DFT results

## Li3Cr3SiO8 (R-3m)
r2SCAN+U results
cell volume per atom: 9.1 Å^3/atom

## rhombohedral Mg6In8Ga (R-3)
DFT-r2SCAN results
cell volume per atom: 24.6 Å^3/atom

## monoclinic Li4PdHfO6 (C2)
DFT-r2SCAN results
cell volume per atom: 9.5 Å^3/atom

## tetragonal TaPd15Sn4 (P4/mmm)
DFT-r2SCAN results
cell volume per atom: 15.9 Å^3/atom

## Li2WSiN4 (I-4)
DFT-r2SCAN results
cell volume per atom: 11.4 Å^3/atom

## KCaBeCl5 (C2/c)
r2SCAN+rVV10 results
cell volume per atom: 26.3 Å^3/atom

## tetragonal EuGa2Al2 (I4/mmm)
DFT-r2SCAN results
cell volume per atom: 19.9 Å^3/atom

## tetragonal Sr2CuAu4Al3 (P-4m2)
DFT-r2SCAN results
cell volume per atom: 21.0 Å^3/atom